Computed values

Formula, System, Method, Remark, Length of the breaking Cu-N bond in the transition state [Å], Transition-state net Bader charge of the adsorbate [e], ΔE_ZPE‡ for the forward reaction [eV]
reaction CuO(iPr-amd)* → CuO* + iPr-amd* on Cu(111), "iPr-amd: N,N'-diisopropylacetamidinate", rev-vdW-DF2, the saddle has no imaginary mode on a rigid slab, 3.08, -1.05, -0.05